Calculations on Ga3AlN3P (P3m1, trigonal) (+1.5% (0001) biaxial strain, out-of-plane dimension fixed) with r2SCAN+D3(BJ) yield a density of electronic states g(E) within roughly 0.2 eV on either side of the Fermi level of 0.055 states/eV per atom.
Calculations on NbN (niobium nitride) (P63mc, hexagonal) with GGA-PBEsol yield a unit-cell edge length a of 3.156 Å, a lattice constant c of 5.976 Å, a theoretical density of 6.888 g/cm³, an average nearest-neighbor distance of 1.971 Å and a shortest interatomic distance involving Nb of 1.971 Å. When NbN (B1 (NaCl), Fm-3m) is measured, the density is 8.43 g/cm³.
With GGA-PBEsol, we obtain for Ag5Cl4Br (C2/m) (-1.5% biaxial strain in the (001) plane) a total energy per atom referenced to zero strain of 1.248 meV/atom and a half-trace of the in-plane stress tensor (compression negative) of -0.604 GPa.
Calculations on Al4C2Sn (R3m, rhombohedral) with GGA-PBE yield a density of electronic states g(E) within roughly 0.2 eV on either side of the Fermi level of 0.235 states/eV per atom.
Calculations on BiTaO4 (bismuth tantalate) (Cmc21, orthorhombic) (-0.75% [100] uniaxial strain) with GGA-PBE yield a distance from oxygen to the furthest atom in its first coordination sphere of 2.389 Å and a strain averaged over the two transverse directions of 0.330 %.
Calculations on WMoS3Se (P3m1, trigonal) with PBE+D3(BJ) yield a unit-cell edge length a of 3.182 Å, a lattice constant c of 24.55 Å, a theoretical density of 7.020 g/cm³, an average nearest-neighbor distance of 2.426 Å, a d_min(W–first shell) of 2.406 Å and a distance from tungsten to the furthest atom in its first coordination sphere of 2.526 Å.
With r²SCAN, we obtain for a two-dimensional structure of SnZr2S6 an EA of 5.95 eV.
With PBE+D4, we obtain for InGaNSb (P3m1, trigonal) (using the InAlNSb cell parameters) (remark: doubtful) a ⟨v_F⟩ of 4.243 10⁵ m/s.
With SevenNet-0 (machine-learned potential), we obtain for Sr2TiTaO6 (P4/mmm, tetragonal) a formation energy of -3.08 eV atom⁻¹.
Calculations on Al2In2NAs2Sb (Pmm2, orthorhombic) with PBE+D4 yield a V/N of 22.9 Å³/atom.
Calculations on a two-dimensional structure of ordered MoSe1.5S0.5 with LDA (remark: doubtful) yield an EA of 4.23 eV.
With revPBE, we obtain for VTiGeSi3 (C2, monoclinic) (remark: doubtful: it includes the strain energy of another functional's geometry) a formation energy of -0.39 eV atom⁻¹.
Calculations on AgAl (R-3m, rhombohedral) with AM05 yield a density of electronic states g(E) within roughly 0.2 eV on either side of the Fermi level of 0.315 states/eV per atom and a ⟨v_F⟩ of 10.03 10⁵ m/s.
With MACE-MPA-0 (machine-learned potential), we obtain for TaHfWC3 (Imm2, orthorhombic) (remark: without LO-TO splitting) an ω_max(Γ) of 628 cm-1.
Calculations on Ba2TiSnO6 (Pmm2, orthorhombic) with GGA-PBE yield a calculated band gap of 1.81 eV.
Calculations on CdBe4Se5 (I-4m2, tetragonal) with GGA-PBEsol yield a hole eff. mass (directional harmonic avg.) of 0.422 m_0.
Calculations on Hf3P2S3 (P-62m, hexagonal) with GGA-PBEsol yield a V/N of 18.7 Å³/atom.
Calculations on ordered CoSi0.5Ge0.5 (P4/mmm, tetragonal) (-1% [110] uniaxial strain) with LDA (VWN) yield a density of electronic states g(E) within roughly 0.2 eV on either side of the Fermi level of 0.876 states/eV per atom, a ⟨v_F⟩ of 2.916 10⁵ m/s, a DOS spin polarization near E_F of -40.63 % and a max. atomic spin moment m_s of 0.474 μ_B.
With SevenNet-0 (machine-learned potential), we obtain for MnCo2Pd (P4mm, tetragonal) (remark: doubtful: it relaxed to a cell whose proportions differ from the given one's by over 8%) a V/N of 12.0 Å³/atom.
Calculations on WMo2S6 (P3m1, trigonal) with rev-vdW-DF2 yield a calculated band gap of 0.87 eV.
With GGA-PBE, we obtain for L21 FeCo2Ge (at 10 GPa) a ⟨v_F⟩ of 2.641 10⁵ m/s and a max. atomic spin moment m_s of 2.771 μ_B.
Calculations on PtTl4 (Im-3m, cubic) (at 4 GPa) with LDA yield a density of electronic states g(E) within roughly 0.2 eV on either side of the Fermi level of 0.499 states/eV per atom.
Calculations on InGaO3 (R32, rhombohedral) with GGA-PBE yield a formation energy of -1.59 eV atom⁻¹.
Calculations on Ge3SSeTe (Cm) (+2.4% uniaxial strain along [001]) with GGA-PBE yield a unit-cell edge length a of 17.62 Å, a lattice constant b of 3.978 Å, a lattice constant c of 4.380 Å, a theoretical density of 4.986 g/cm³, an average nearest-neighbor distance of 2.611 Å and a d_min(S–first shell) of 2.490 Å.
Calculations on a two-dimensional structure of CoBr2 (cobalt(II) bromide) (uniaxial ε = +2.4% along the shortest lattice translation) with optB88-vdW yield a density of electronic states g(E) within roughly 0.2 eV on either side of the Fermi level of 0.770 states/eV per atom, a DOS spin polarization near E_F of -53.00 % and a max. atomic spin moment m_s of 2.386 μ_B.
With r²SCAN, we obtain for MgCdHg2Te4 (Pmm2, orthorhombic) an electron effective mass of 0.06 m_0.
Calculations on fluorite-type PtSn2 (Fm-3m) with optB86b-vdW yield a single-crystal elastic constant C44 of 20.02 GPa, a Poisson's ratio (Voigt–Reuss–Hill average) of 0.388, a longitudinal acoustic velocity (polycrystalline average) of 3.544 km s⁻¹, a polycrystalline transverse sound velocity of 1.518 km s⁻¹ and an elastic Debye temperature θ_D of 179.8 K.
Calculations on Ga6P5As (Pmm2) with MACE-MPA-0 (machine-learned potential) yield a V/N of 21.3 Å³/atom.
With r²SCAN, we obtain for HfNbO4 (P-4m2) (at 15 GPa) a density of electronic states g(E) within roughly 0.2 eV on either side of the Fermi level of 0.661 states/eV per atom.
Calculations on ZrPtS4 (P2/m, monoclinic) with PBE+D3(BJ) (remark: without LO-TO splitting) yield an ω_max(Γ) of 341 cm-1.
With PBE+U, we obtain for Li3CoP2O8 (P21/m, monoclinic) a unit-cell edge length a of 4.712 Å, a lattice constant b of 5.895 Å, a lattice constant c of 10.16 Å and a β (conventional cell) of 90.10 degrees.
Calculations on cubic diamond (carbon) with GGA-PBE (remark: without LO-TO splitting) yield an ω_max(Γ) of 1291 cm-1. In the lab, C (Fd-3m) shows a highest zone-centre phonon of 1332 cm⁻¹ (diamond, single crystal, T2g, Raman).